crystal  space group  theory  result
Ba4SrCa3  Pmn21  DFT (r2SCAN)  states at the Fermi level per eV per atom of its element (Ba 5d) 0.41; states at the Fermi level per eV per atom of its element (Sr 4d) 0.30; states at the Fermi level per eV per atom of its element (Ca 3d) 0.21
MgFe₅Rh₆  No. 71  DFT (r2SCAN)  states at the Fermi level per eV per atom of its element (Fe 3d) 0.91; states at the Fermi level per eV per atom of its element (Rh 4d) 0.18
MgMn₂AlGe₂  No. 99  DFT (r2SCAN)  states at the Fermi level per eV per atom of its element (Mn 3d) 0.61; states at the Fermi level per eV per atom of its element (Al 3p) 0.18; states at the Fermi level per eV per atom of its element (Ge 4s) 0.020; states at the Fermi level per eV per atom of its element (Ge 4p) 0.13
SrZnSn₂  No. 11  DFT (r2SCAN)  states at the Fermi level per eV per atom of its element (Sr 4d) 0.19; states at the Fermi level per eV per atom of its element (Zn 3d) 0.007; states at the Fermi level per eV per atom of its element (Sn 5s) 0.034; states at the Fermi level per eV per atom of its element (Sn 5p) 0.28
Ba₁₂SrAu₇  No. 148  DFT (r2SCAN)  states at the Fermi level per eV per atom of its element (Ba 5d) 0.82; states at the Fermi level per eV per atom of its element (Sr 4d) 0.38; states at the Fermi level per eV per atom of its element (Au 5d) 0.023
BaNiPtGe2  I-4m2  DFT (r2SCAN)  states at the Fermi level per eV per atom of its element (Ba 5d) 0.44; states at the Fermi level per eV per atom of its element (Ni 3d) 0.75; states at the Fermi level per eV per atom of its element (Pt 5d) 0.38; states at the Fermi level per eV per atom of its element (Ge 4s) 0.054; states at the Fermi level per eV per atom of its element (Ge 4p) 0.47
Nb₃InBi₅  No. 191  r2SCAN+rVV10  states at the Fermi level per eV per atom of its element (Nb 4d) 0.75; states at the Fermi level per eV per atom of its element (In 5s) 0.022; states at the Fermi level per eV per atom of its element (In 5p) 1.29; states at the Fermi level per eV per atom of its element (Bi 6s) 0.032; states at the Fermi level per eV per atom of its element (Bi 6p) 0.31
MgNbGe  No. 129  DFT (r2SCAN)  states at the Fermi level per eV per atom of its element (Nb 4d) 0.67; states at the Fermi level per eV per atom of its element (Ge 4s) 0.026; states at the Fermi level per eV per atom of its element (Ge 4p) 0.34
ScNi8  I4/mmm  DFT (r2SCAN)  states at the Fermi level per eV per atom of its element (Sc 3d) 0.21; states at the Fermi level per eV per atom of its element (Ni 3d) 0.81
Er₃Ga₅  No. 62  DFT (r2SCAN)  states at the Fermi level per eV per atom of its element (Er 5d) 0.62; states at the Fermi level per eV per atom of its element (Ga 4s) 0.026; states at the Fermi level per eV per atom of its element (Ga 4p) 0.30
LaRhPdGe₂  No. 129  DFT (r2SCAN)  states at the Fermi level per eV per atom of its element (La 5d) 0.59; states at the Fermi level per eV per atom of its element (La 4f) 0.062; states at the Fermi level per eV per atom of its element (Rh 4d) 0.41; states at the Fermi level per eV per atom of its element (Pd 4d) 0.18; states at the Fermi level per eV per atom of its element (Ge 4s) 0.041; states at the Fermi level per eV per atom of its element (Ge 4p) 0.29
Zr₈C₃Sb₂N₃  No. 164  DFT (r2SCAN)  states at the Fermi level per eV per atom of its element (Zr 4d) 0.54; states at the Fermi level per eV per atom of its element (C 2p) 0.093; states at the Fermi level per eV per atom of its element (Sb 5s) 0.031; states at the Fermi level per eV per atom of its element (Sb 5p) 0.65; states at the Fermi level per eV per atom of its element (N 2p) 0.10
Ni₇Pt₅  No. 47  DFT (r2SCAN)  states at the Fermi level per eV per atom of its element (Ni 3d) 1.30; states at the Fermi level per eV per atom of its element (Pt 5d) 0.56
Ba₃Mg₇Ge₄  No. 12  DFT (r2SCAN)  states at the Fermi level per eV per atom of its element (Ba 5d) 0.45; states at the Fermi level per eV per atom of its element (Ge 4s) 0.020; states at the Fermi level per eV per atom of its element (Ge 4p) 0.38
NaEu₃Ti₄O₁₂  No. 6  DFT (r2SCAN)  states at the Fermi level per eV per atom of its element (Eu 5d) 0.026; states at the Fermi level per eV per atom of its element (Eu 4f) 4.39; states at the Fermi level per eV per atom of its element (Ti 3d) 0.10; states at the Fermi level per eV per atom of its element (O 2p) 0.031
AuGe₅Te₄  No. 8  r2SCAN+rVV10  states at the Fermi level per eV per atom of its element (Au 5d) 0.075; states at the Fermi level per eV per atom of its element (Ge 4s) 0.033; states at the Fermi level per eV per atom of its element (Ge 4p) 0.28; states at the Fermi level per eV per atom of its element (Te 5s) 0.012; states at the Fermi level per eV per atom of its element (Te 5p) 0.10
Sr4ZnGa  P4/mmm  r2SCAN+rVV10  states at the Fermi level per eV per atom of its element (Sr 4d) 0.55; states at the Fermi level per eV per atom of its element (Zn 3d) 0.005; states at the Fermi level per eV per atom of its element (Ga 4s) 0.039; states at the Fermi level per eV per atom of its element (Ga 4p) 0.64
Ag₅InGa₂  No. 71  DFT (r2SCAN)  states at the Fermi level per eV per atom of its element (Ag 4d) 0.051; states at the Fermi level per eV per atom of its element (In 5s) 0.20; states at the Fermi level per eV per atom of its element (In 5p) 0.27; states at the Fermi level per eV per atom of its element (Ga 4s) 0.10; states at the Fermi level per eV per atom of its element (Ga 4p) 0.40
Zr₅Ge₂Sb  No. 140  DFT (r2SCAN)  states at the Fermi level per eV per atom of its element (Zr 4d) 1.11; states at the Fermi level per eV per atom of its element (Ge 4s) 0.015; states at the Fermi level per eV per atom of its element (Ge 4p) 0.17; states at the Fermi level per eV per atom of its element (Sb 5s) 0.016; states at the Fermi level per eV per atom of its element (Sb 5p) 0.080
La₃Au₄Zn₄  No. 71  DFT (r2SCAN)  states at the Fermi level per eV per atom of its element (La 5d) 1.29; states at the Fermi level per eV per atom of its element (La 4f) 0.15; states at the Fermi level per eV per atom of its element (Au 5d) 0.059; states at the Fermi level per eV per atom of its element (Zn 3d) 0.009
Ti₂MoMn  No. 123  DFT (r2SCAN)  states at the Fermi level per eV per atom of its element (Ti 3d) 1.11; states at the Fermi level per eV per atom of its element (Mo 4d) 0.90; states at the Fermi level per eV per atom of its element (Mn 3d) 1.07
TiCrRuGa  No. 216  DFT (r2SCAN)  states at the Fermi level per eV per atom of its element (Ti 3d) 0.075; states at the Fermi level per eV per atom of its element (Cr 3d) 0.057; states at the Fermi level per eV per atom of its element (Ru 4d) 0.010; states at the Fermi level per eV per atom of its element (Ga 4s) 0.003; states at the Fermi level per eV per atom of its element (Ga 4p) 0.005
Zr₂NbIr₉  No. 123  DFT (r2SCAN)  states at the Fermi level per eV per atom of its element (Zr 4d) 0.19; states at the Fermi level per eV per atom of its element (Nb 4d) 0.23; states at the Fermi level per eV per atom of its element (Ir 5d) 0.50
EuUTe₄  No. 44  r2SCAN+rVV10  states at the Fermi level per eV per atom of its element (Eu 5d) 0.10; states at the Fermi level per eV per atom of its element (Eu 4f) 3.43; states at the Fermi level per eV per atom of its element (U 6d) 0.062; states at the Fermi level per eV per atom of its element (U 5f) 0.41; states at the Fermi level per eV per atom of its element (Te 5s) 0.008; states at the Fermi level per eV per atom of its element (Te 5p) 0.22